DFT results

[rev-vdW-DF2] α-cristobalite SiO2(101) slab bearing 4.9 single silanols (≡Si-OH) per square nanometer of surface, band of the Si-O stretch of OH bonded to Si (mixed with the motion of the slab's own bonds; the higher in wavenumber of 2 such; one mode per cell) at the reacting site after the step O-H* + SiH3(NiPr2) → O-SiH3* + HNiPr2, 1.6 nm² supercell (remark: not checked against measurements; another conformer than in r2SCAN+rVV10; the product may have lower forms): IR band intensity per simulation cell (electric field along the surface normal) = 46 km/mol